Within LAK on r²SCAN geometries, a Zn atom (bonded to 4 O; 3.94 Å from the defect) at an O vacancy (charge 0; the missing O was bonded to 2 Ga and 1 Zn; nearest metals Zn at 1.6 Å, Ga at 1.8 Å, Ga at 1.8 Å, Zn at 3.2 Å and In at 3.4 Å) in amorphous phase of InGaZnO4 (270 K/ps quench) (remark: such values missed their lab check; a learned potential made the glass) is found to have a C_Q(⁶⁷Zn) of -19.0 MHz.